compound & space group & system & functional & remark & result \\
\hline
VMoNi$_{8}$ & P4/m, tetragonal & - & DFT-r2SCAN & - & ΔE$_{f}$ -0.09 eV atom⁻¹ \\
(100) HfZrAg surface & I4mm, tetragonal & 4.8 Å thin film & DFT (LDA) & doubtful: it includes the strain energy of another functional's geometry & surface energy γ 2.04 J/m² \\
Ni$_{4}$AgIn & F$\bar{4}$3m, cubic & - & optB88-vdW & not the ground state; doubtful & density of states within about 0.4 eV of the Fermi energy 1.024 states/eV per atom \\
InSeO3F(001) slab & P-1 & 19.6 Å slab & DFT-PBEsol & - & conduction band minimum below the vacuum level 4.05 eV \\
Sc$_{6}$ZnAl$_{5}$ & Cmmm, orthorhombic & - & r²SCAN+D3(BJ) & - & density of states within about 0.4 eV of the Fermi energy 0.449 states/eV per atom \\
delafossite LaCuO2 & R-3m & - & r²SCAN+D4 & - & computed widest gap in the density of states around E$_{F}$ 2.745 eV; computed electronic gap between occupied and empty levels 2.745 eV \\
Ba2V3O9 & P21 & - & SCAN+rVV10 & doubtful: it includes the strain energy of another functional's geometry & ΔE$_{f}$ -3.05 eV atom⁻¹ \\
(010) Cs$_{2}$Cd$_{2}$OSe$_{2}$ surface & C2/m, monoclinic & 10.8 Å thin film & DFT-HSE06 & - & average nearest-neighbour interatomic distance 2.506 Å; height difference between the highest and lowest nuclei in the film 9.160 Å; shortest interatomic contact 2.036 Å \\
Fe10Si & - & (100) film, about 10 Å thick, with Co for the outermost Fe & DFT-HSE06 & - & computed E$_{g}$ 0.00 eV \\
HfWTi$_{2}$O$_{8}$ & - & (100) film, film thickness ca. 10 Å, Miller indices {100} in the underlying tetragonal lattice, Se substitution at the outermost O positions & DFT-PBEsol & - & net magnetization 0.17 Bohr magnetons per atom \\
Y$_{2}$IrPd$_{3}$Ga$_{4}$ & P$\bar{4}$m2, tetragonal & Ir-site Pt (PtIr), substitution level 1/4 & DFT-HSE06 & - & density of states within about 0.4 eV of the Fermi energy 0.430 states/eV per atom \\
InGa$_{3}$Al$_{2}$Sb$_{6}$ & C2, monoclinic & neutral antisite Al on the Ga sublattice (AlGa) (site 2 of 3), 36-atom simulation cell & sX-LDA & - & computed widest gap in the density of states around E$_{F}$ 0.702 eV; computed electronic gap between occupied and empty levels 0.702 eV \\
Co4InSe8 & F-43m & neutral Se vacancy (4-fold site), 26-atom cell, from the pure elements & DFT-PBEsol & - & defect formation enthalpy ΔH$_{f}$ 1.33 eV \\
monoclinic wolframite ScNbO$_{4}$ & - & - & r²SCAN+D3(BJ)-ATM & - & mean atomic volume 11.6 Å³/atom \\
(100) YScAg$_{4}$ surface & Cmmm, orthorhombic & 10.2 Å thin film & DFT-HSE06 & - & density of states within about 0.2 eV of the Fermi energy 0.513 states/eV per atom \\
Sr$_{3}$Fe$_{3}$Si$_{2}$NbO$_{14}$ & P321, trigonal & Si-site Al (AlSi), substitution level 1/6 & BEEF-vdW & not the ground state; doubtful: it includes the strain energy of another functional's geometry & energy of substitution 1.61 eV \\
Ti$_{2}$MnTe$_{6}$ & P$\bar{3}$m1, trigonal & - & r²SCAN+rVV10 & - & a-axis length 3.812 Å; unit-cell edge length c 19.47 Å \\
A-type Y$_{2}$O$_{3}$ & - & O-site H (HO) (6-fold site), dopant: H, 5.56% & r²SCAN+rVV10 & doubtful & net magnetic moment of the simulation cell (spin only) 0.000 μB; largest atomic spin magnetic moment 0.000 μB \\
LaAuS2 & Pmma & (001) surface, 17.3 Å film & DFT-HSE06 & - & computed E$_{g}$ 1.18 eV \\
WNi2Si3 & Pmc21 & - & HSE12s & - & computed E$_{g}$ 0.00 eV \\
Nb$_{2}$VMo & Fm$\bar{3}$m, cubic & - & OFR2 & - & density of states within about 0.4 eV of the Fermi energy 1.269 states/eV per atom \\
Au$_{5}$Al$_{2}$ & P$\bar{1}$, triclinic & Al-site Sn (SnAl), substitution level 1/8 & rMS-RPBEl & doubtful: it includes the strain energy of another functional's geometry & energy of substitution 0.82 eV \\
Ti2RuNiGe2 & Pmn21 & (100) surface, 11.4 Å film & DFT-PBEsol & - & density of states within about 0.2 eV of the Fermi energy 0.874 states/eV per atom \\
(100) GaAl$_{4}$PAs$_{4}$ surface & Imm2, orthorhombic & 8.0 Å thin film & DFT-r2SCAN & - & surface energy γ 0.85 J/m² \\